Simulation summary

We ran PBEsol on neutral V_Cd in cubic CdO [Fm3̄m] (32 atoms per supercell) and found that its D(E) averaged from about 0.4 eV below to about 0.4 eV above EF is 0.505 states/eV per atom.
When the (101̄0) surface plane of trigonal AgAl₅ [P3̄m1] (film thickness 12.4 Å) is calculated with r2SCAN+SOC, the γ_surf is 1.0 J m⁻².
When the (001) surface of rock-salt GaP [Fm-3m] (12.7 Å film) is calculated with PBEsol, the D(E) averaged from about 0.2 eV below to about 0.2 eV above EF is 0.591 states/eV per atom.
When neutral Zn_La (site 1 of 2) in orthorhombic LaZnAl [Imm2] (24 atoms per supercell) is calculated with HSE06 (remark: doubtful: the average over energy may be far from the value at the Fermi level itself, and can even change the other way), the D(E) averaged from about 0.4 eV below to about 0.4 eV above EF is 0.379 states/eV per atom.
We ran SCAN+rVV10 on the (001) surface plane of cubic RaTe [Fm3̄m] (film thickness 10.7 Å) and found that its E_vac − E_CBM is 2.2 eV.
When the (110) surface plane of cubic Y₂IrNi [Fm3̄m] (film thickness 4.8 Å) is calculated with HSE06, the D(E) averaged from about 0.2 eV below to about 0.2 eV above EF is 0.499 states/eV per atom.
We ran HISS on La2O [P4/mmm] and found that its calculated band-gap energy is 0.0 eV.
We ran r2SCAN+D3(BJ) on monoclinic Bi₂OS₂ [C2/m] (remark: doubtful) and found that its hole effective mass (harmonic mean over directions) is 1.831 m_0.
We ran LDA on a (10-10) film of Ca₃PtAl₃Sn₂ (roughly 12 angstroms thick, using the ordered phase's crystallographic axes, outermost calcium atoms replaced by strontium) and found that its vacuum work function is 3.1 eV.
When the (100) surface plane of tetragonal CsAgCl₂ (film thickness 7.4 Å) is calculated with r2SCAN, the calculated smallest valence-to-conduction band gap at the same k-point is 3.238 eV.
We ran HSEsol on the (001) surface plane of tetragonal ScAlN₂ [P4/nmm] (film thickness 8.4 Å) and found that its calculated smallest valence-to-conduction band gap at the same k-point is 1.843 eV.
We ran r2SCAN on the (100) surface plane of tetragonal SrAl₂Te₄ [I422] (film thickness 4.1 Å) and found that its ionization potential (IP) is 5.6 eV.
We ran HSE06 on the (010) surface plane of monoclinic Mo₂P₃As [Cm] (film thickness 7.9 Å) (remark: doubtful: it includes the strain energy of another functional's geometry) and found that its γ_surf is 2.5 J m⁻².
When YSO [Cmce] is calculated with PBEsol (remark: doubtful), the average electron effective mass is 0.51 m_0.
When the (112̄0) surface plane of rhombohedral Ti₃MoC₄ [R3̄m] (film thickness 4.6 Å) is calculated with HSEsol, the calculated band-gap energy is 0.0 eV.
When the (101̄0) surface plane of hexagonal Ti₃Ru₂Sn₃ [P6̄2m] (film thickness 12.6 Å) is calculated with HSE06, the D(E) averaged from about 0.2 eV below to about 0.2 eV above EF is 0.489 states/eV per atom.
We ran r2SCAN0 on InNH5OF4 [P-1] and found that its calculated widest band gap in the vicinity of the Fermi level is 8.307 eV and its calculated gap between the highest occupied and lowest unoccupied levels is 8.307 eV.
We ran r2SCAN on the (11-20) surface of CaHfO3 [R-3] (11.0 Å film) and found that its ionization potential (IP) is 6.3 eV.
When rhombohedral Sc₂Co₃Pt [R3̄m] is calculated with LDA, the D(E) averaged from about 0.4 eV below to about 0.4 eV above EF is 1.121 states/eV per atom, the spin polarisation of the electronic states near the Fermi level is -27.38 % and the maximum local spin moment is 0.798 μB.
We ran PBEsol on the (010) surface of RuCoCu2Al5 [Imm2] (18.5 Å film) and found that its magnetic moment is 0.1 Bohr magnetons per atom.
We ran PBEsol on the (0001) surface of BiF3 [P-3c1] (10.7 Å film) and found that its ionization potential (IP) is 8.2 eV.
We ran LDA on monoclinic Co₃Ni₄Al₇ [Pm] and found that its D(E) averaged from about 0.4 eV below to about 0.4 eV above EF is 0.538 states/eV per atom.
We ran PBEsol on Hg_Zn (next to 7 Cu, 1 Pt and 6 Zn) in trigonal PtCu₂Zn₃ [P3̄m1] (site fraction 1/18) and found that its D(E) averaged from about 0.4 eV below to about 0.4 eV above EF is 0.290 states/eV per atom.
When a neutral Mo-on-Te antisite (3-fold site) in MoSn3S4Te4 [Cm] (24-atom cell, from the pure elements) is calculated with PET-OMAD-S (machine-learned potential), the E_f is 2.0 eV.